1. YAu2Sn [Fm-3m]: r²SCAN reflectance (450 nm) 57 %, reflectance (550 nm) 68 %, reflectance (633 nm) 75 %, reflectance (650 nm) 77 %
2. Pt5Sn [Cmmm]: r²SCAN volume 15.9 Å³/atom
3. Ba2Sn8Sb [P-1]: r²SCAN quadrupole coupling size (Sb) 356 MHz, highest NQR line (Sb) 105 MHz
4. WFe3Al2 [P4/mmm]: r²SCAN resistivity times mean free path along worst axis 35.7 ×10⁻¹⁶ Ω m²